## DyScSb (P4/nmm), (001) surface plane, Dy termination above Sb
r2SCAN+rVV10 results
workfunction: 2.8 eV

## K₃VO₃S (P2₁/m), interstitial O
r2SCAN with HSE06 band edges results
zero-phonon energy for hole capture at a centre of charge -1: 3.06 eV
lattice relaxation energy for hole capture by the -1 charge state: 2.45 eV